crystal & space group & system & functional & remark & result & measured \\
\hline
NaSnN & R3m & - & r2SCAN+rVV10 & - & bulk elastic modulus 61 GPa & - \\
Be$_{3}$LiNaO$_{4}$ & P-1 & neutral V$_\text{O}$, O-rich conditions & DFT (r2SCAN) & - & defect formation energy 7.32 eV & - \\
Al$_{2}$Cu$_{2}$Sr(116) surface & I4/mmm & - & DFT (r2SCAN) & - & WF 3.36 eV & - \\
B$_{7}$F$_{64}$FeSb$_{7}$Ta(011) surface & Pm & - & r2SCAN+rVV10 & perhaps lowered by a distortion & surface energy γ 0.19 J m⁻² & - \\
Al$_{3}$Lu$_{3}$O$_{12}$Ti$_{2}$ & Ia-3d & - & DFT (r2SCAN) & the magnetic order is undecided & total magnetic moment per atom 0.03 μ_B/atom & - \\
Al$_{4}$Ir$_{3}$Ni$_{4}$Si$_{4}$ & P-43m & - & DFT (r2SCAN) & - & total magnetic moment per atom 0.00 μ_B/atom & - \\
LaLuO$_{3}$ & R-3 & - & hybrid DFT (HSE06) & - & E$_{f}$ -3.55 eV atom⁻¹ & - \\
normal spinel Mg$_{2}$O$_{4}$Sn & - & - & DFT (r2SCAN) & - & density 4.90 g/cm³; energy relative to competing phases 35 meV per atom; cohesive energy (E$_{coh}$) 5.04 eV atom⁻¹ & density 4.74 g/cm³ \\